First-principles data

crystal; case; functional; remark; result
otherwise H-covered Si(001)-2×1; reaction SiH4(g) → SiH3* + H* (dissociative adsorption) at neighbouring atoms of two dimers in one row (bare Si and bare Si), 2.36 nm² cell; HSE06-D3(BJ)//r²SCAN+rVV10; not checked against measurements; "E_ads before reaction (negative = bound) -0.36 eV; reaction energy from separated reactants to product -2.61 eV"
α-cristobalite SiO2(101) with single silanols (one OH per surface Si) at 4.9 per nm²; "reaction O-SiMe2(NMe2)* + H2O2 → O-SiMe2(OOH)* + HNMe2 (co-reactant's ligand exchange; following O-H* + SiMe2(NMe2)2 → O-SiMe2(NMe2)* + HNMe2; the grafted Si is bonded to one O of the surface), 1.63 nm² supercell"; ωB97M-V//r²SCAN+rVV10; not checked against measurements; "E_ads before reaction (negative = bound) -0.69 eV; reaction energy with both reactants and products at infinite separation -0.32 eV; E_rxn at the most stable site found (separated products vs. separated reactants) -0.40 eV; energy of the adsorbed products relative to the separated reactants, before desorption -1.23 eV; E_des of the gaseous product 0.90 eV"
Si0.5Ge0.5(100)-(2×1) with its dimer atoms each bearing one F; "etch step (*Ge)2SiF2 + F2(g) → (*Ge)SiF3 + *GeF (F2 breaking the Si-Ge back bond; once the site has reacted with 1 F2), initial first coordination shell of one Si: F at 1.58, 1.59 Å and Ge at 2.37, 2.37 Å, in-plane cell area 1.22 nm²"; HSE06-D3(BJ)//r²SCAN+rVV10; "not checked against measurements; one random arrangement of the alloy"; "E_ads before reaction (negative = bound) -0.05 eV; reaction energy relative to the separated reactants -6.71 eV; energy of reaction at the most stable site found, referenced to the separated reactants -6.89 eV"
bare (111)B face of InAs reconstructed with 2×2 periodicity; reaction H2S(g) → SH* + H* (dissociative adsorption) at two atoms of one trimer (bare As and bare As), 1.92 nm² supercell; RPBE//r²SCAN+rVV10; not checked against measurements; E_ads before reaction (negative = bound) 0.16 eV
clean GaAs(110) surface; etch step HBr(g) → Br (on 1 Ga) + H (on 1 As) (HBr splitting its H-Br bond, starting over Ga and As), cell area 1.35 nm²; RPBE//r²SCAN+rVV10; not checked against measurements; "adsorption energy E_ads before reaction (negative = exothermic) 0.08 eV; product energy relative to the separated reactants -0.64 eV; energy of the same dissociation (from the separated reactants to its lowest product found, which may be bonded otherwise than in the equation) -0.83 eV"
otherwise H-covered Si0.75Ge0.25(001)-2×1, strained to the lattice of Si (−1.0%); reaction Si2H6(g) → SiH3* + SiH3* (dissociative adsorption) at the two atoms of one dimer (bare Ge and bare Ge), 2.36 nm² cell; rev-vdW-DF2//r²SCAN+rVV10; "not checked against measurements; one random arrangement of the alloy"; "E_ads before reaction (negative = bound) -0.40 eV; reaction energy from separated reactants to product -1.90 eV"
otherwise H-passivated Ge(001)-2×1 surface; reaction NH3(g) → NH2* + H* (dissociative adsorption) at the two atoms of one dimer (bare Ge and bare Ge), 2.56 nm² supercell; HSE06-D3(BJ)//r²SCAN+rVV10 with a ωB97M-V cluster correction; not checked against measurements; "E_ads before reaction (negative = bound) -1.17 eV; reaction energy from separated reactants to product -1.20 eV"
hydroxylated HfO2 (monoclinic) (-111), 2.3 terminal + 2.3 bridging OH/nm^2; reaction O-H* + HfCp(NMe2)3 → O-Hf(C5H5)(NMe2)2* + HNMe2 (first ligand exchange), 1.31 nm² supercell; rev-vdW-DF2//r²SCAN+rVV10; not checked against measurements; "E_ads before reaction (negative = bound) -0.72 eV; E_rxn at the most stable site found (separated products vs. separated reactants) -2.57 eV"
SnF4(001); ligand transfer F* + BCl3 → Cl* + BFCl2, which hands Cl to a top Sn atom (originally bonded to 6 F), 1.65 nm² cell; ωB97M-V//r²SCAN+rVV10; not checked against measurements; "E_ads before reaction (negative = bound) -0.30 eV; energy of the separated products relative to the separated reactants -0.98 eV; ΔE from separated reactants to adsorbed products, prior to desorption -1.30 eV; desorption energy (E_des) of the gas-phase product 0.32 eV"
adsorbate-free α-Al2O3(0001) surface; reaction H2S → SH* + H* (dissociative adsorption), 1.37 nm² supercell; ωB97M-V//r²SCAN+rVV10; not checked against measurements; "E_ads before reaction (negative = bound) -0.93 eV; reaction energy from separated reactants to product -1.39 eV; reaction energy for the lowest-energy site found, from separated reactants to product -1.57 eV"
hydroxylated anatase TiO2(001), with 4.7 terminal OH per nm²; reaction O-H* + AlMe3 → O-AlMe2* + CH4 (first ligand exchange), 1.28 nm² cell; rev-vdW-DF2//r²SCAN+rVV10; not checked against measurements; "E_ads before reaction (negative = bound) -1.18 eV; E_rxn at the most stable site found (separated products vs. separated reactants) -2.76 eV"
(10-10) surface of fluorinated wurtzite-type ZnO, 11.9 F atoms/nm²; "ligand transfer F* + SiCl4 → Cl* + SiFCl3, which hands Cl to a top Zn atom (originally bonded to 4 F and 1 O; already with 1 Cl in place of as many F), 1.34 nm² supercell"; ωB97M-V//r²SCAN+rVV10; "not checked against measurements; the surface is metastable, as it has a lower form"; "E_ads before reaction (negative = bound) -0.55 eV; energy of the separated products relative to the separated reactants -0.96 eV; ΔE from separated reactants to adsorbed products, prior to desorption -1.49 eV; desorption energy (E_des) of the gas-phase product 0.52 eV"
H-covered 4H-SiC(0001) with bilayer steps, apart from the reacting sites; "reaction GeH4(g) → GeH3* + H* (dissociative adsorption; GeH3 goes to the C atom and H to the Si atom) at an atom of a step's edge and the lower terrace's nearest (bare C and bare Si), 2.62 nm² supercell"; RPBE//r²SCAN+rVV10; not checked against measurements; "E_ads before reaction (negative = bound) 0.14 eV; reaction energy from separated reactants to product -2.28 eV"
β-Si3N4 (0001) surface with NH2 and NH densities of 6.0 and 6.0 nm⁻², respectively; "reaction N-SiH2I* + NH3 → N-SiH2(NH2)* + HI (co-reactant's ligand exchange; following N-H* + SiH2I2 → N-SiH2I* + HI; the grafted Si is bonded to one NH of the surface), 1.50 nm² supercell"; r²SCAN+rVV10; not checked against measurements; "E_ads before reaction (negative = bound) -0.33 eV; reaction energy with both reactants and products at infinite separation 0.50 eV; energy of the adsorbed products relative to the separated reactants, before desorption -0.58 eV; E_des of the gaseous product 1.08 eV"
tetragonal SrTiO3(001) exposing a bare TiO2 surface plane; "etch step *Ti + *OH + HCl(g) → *Ti-Cl + H2O(g) (HCl turning OH into H2O, with its Cl going to Ti; once the site has reacted with 1 HCl), 1.21 nm² supercell"; rev-vdW-DF2//r²SCAN+rVV10; not checked against measurements; "E_ads before reaction (negative = bound) -0.81 eV; energy of the separated products relative to the separated reactants 0.23 eV; reaction energy ΔE = E(separated products) − E(separated reactants), best site found 0.04 eV; ΔE from separated reactants to adsorbed products, prior to desorption -0.85 eV"
uncovered Pd(111) surface; etch step CF4(g) → CF3 (on 1 Pd) + F (on 3 Pd) (CF4 breaking its C-F bond), 1.05 nm² supercell; RPBE//r²SCAN+rVV10; "not checked against measurements; its electronic state is in doubt"; "E_ads before reaction (negative = bound) 0.22 eV; reaction energy relative to the separated reactants 1.21 eV"